First-principles data

Within r2SCAN, W-site Ti in amorphous W4N (averaged over sites) (remark: not checked against measurements; a learned potential made the glass; other atoms move most in some hops; only 2 sites gave a value; sites were chosen for an easy hop of the host's atom) is found to have a vacancy-assisted diffusion activation energy measured from the W self-diffusion value (difference of migration barriers, less the binding to the vacancy) of -0.86 eV.
Within PBEsol on r2SCAN geometries, W-site Au in amorphous WN (averaged over sites) (remark: not checked against measurements; a learned potential made the glass; some hops differ from the host atom's; only 1 site gave a value; sites were chosen for an easy hop of the host's atom) is found to have a vacancy-assisted diffusion activation energy measured from the W self-diffusion value (difference of migration barriers, less the binding to the vacancy) of -0.81 eV.
Within PBEsol on r2SCAN geometries, W-site Ag in amorphous WN (averaged over sites) (remark: not checked against measurements; a learned potential made the glass; some hops differ from the host atom's; only 2 sites gave a value; sites were chosen for an easy hop of the host's atom) is found to have a vacancy-assisted diffusion activation energy measured from the W self-diffusion value (difference of migration barriers, less the binding to the vacancy) of -1.10 eV.
Within RPBE on r2SCAN geometries, W-site Ru in amorphous Ni55W45 (averaged over sites) (remark: the same calculation in r2SCAN missed its lab check; a learned potential made the glass; only 1 site gave a value; sites were chosen for an easy hop of the host's atom) is found to have a vacancy-assisted diffusion activation energy measured from the W self-diffusion value (difference of migration barriers, less the binding to the vacancy) of -0.20 eV.